{"formula": "LaAgTi2O6", "sg": "P4/mmm, #123", "xc": "SCAN", "remark": "doubtful", "electron effective mass m* [m₀]": 0.69}
{"formula": "HfN", "sg": "P-6m2", "xc": "LDA", "density of states N(E) averaged over approximately EF ± 0.2 eV [states/eV per atom]": 0.732, "mean Fermi velocity ⟨vF⟩ [10⁵ m/s]": 3.531, "ΔE relative to the B1 phase [meV atom⁻¹]": 405.6}
{"formula": "CsGeBrI2", "sg": "P4/mmm", "xc": "r2SCAN", "lattice parameter a [Å]": 5.981, "unit-cell edge length c [Å]": 5.520, "ρ_calc [g/cm^3]": 4.535, "mean distance to the closest neighbouring atom [Å]": 3.114}
{"formula": "As2Sb2SeS3Te2", "case": "2D sheet", "xc": "HSE06", "remark": "doubtful", "ionization potential [eV]": 6.27}
{"formula": "Mg2Zn3SeTe4", "sg": "Imm2", "xc": "PET-MAD-S 1.6 (machine-learned potential)", "polycrystalline shear modulus in the Voigt-Reuss-Hill approximation [GPa]": 19.96, "VRH-averaged elastic modulus E [GPa]": 51.94}
{"formula": "TaWMo2Se8", "sg": "P3m1, #156", "case": "+2% (0001) biaxial strain", "xc": "PBE+D3(BJ)", "ε⊥ (normal to the (0001) plane) [%]": -0.698}
{"formula": "AlBNAs", "sg": "P-6m2", "xc": "r²SCAN+D3(BJ)", "electron effective mass m* [m₀]": 0.19}
{"formula": "Au2Ag3In5Sn2", "sg": "Cm", "xc": "vdW-DF-C09", "density of states N(E) averaged over approximately EF ± 0.4 eV [states/eV per atom]": 0.360}